Ta2W3S10 (Cm), sheet, 1 layer by vdW-DF-C09 (remark: doubtful: it includes the strain energy of another functional's geometry) => enthalpy of formation -1.1 eV/atom
Ba3 Hg2 P4 (C2/m, no. 12) by PET-OMAD-S (machine-learned potential) => enthalpy of formation -0.8 eV/atom
Ag1 Cu4 Ir1 Ni1 (Cm, no. 8) by DFT (r2SCAN) => enthalpy of formation 0.2 eV/atom
Ca1 O2 Zn1 (Pnma, no. 62) by MACE-MPA-0 (machine-learned potential) => enthalpy of formation -2.3 eV/atom
O2 S2 Sb4 Se1 Te1 (Cm, no. 8) by r2SCAN+D3(BJ) => enthalpy of formation -0.7 eV/atom
As1 Sb1 Te3 (Pnma, no. 62), freestanding sheet, 1-layer by rVV10 => enthalpy of formation 0.1 eV/atom
Bi1 S6 Sb3 (P21/m, no. 11) by DFT (r2SCAN) (remark: doubtful: it includes the strain energy of another functional's geometry) => enthalpy of formation -0.3 eV/atom
Ta4TiC5 (Immm) by DFT (PBEsol) => enthalpy of formation -0.8 eV/atom
Ag2 Cl3 Rb1 (Immm, no. 71) by SCAN+rVV10 (remark: doubtful: it includes the strain energy of another functional's geometry) => enthalpy of formation -1.2 eV/atom
Pt3 S5 Te1 (Cm, no. 8) by rev-vdW-DF2 => enthalpy of formation -0.4 eV/atom
TaMnRh6 (P4/mmm) by DFT (PBEsol) => enthalpy of formation -0.3 eV/atom
Ba1 Ga2 Ge2 (I4/mmm, no. 139) by r2SCAN+D3(BJ)-ATM => enthalpy of formation -0.4 eV/atom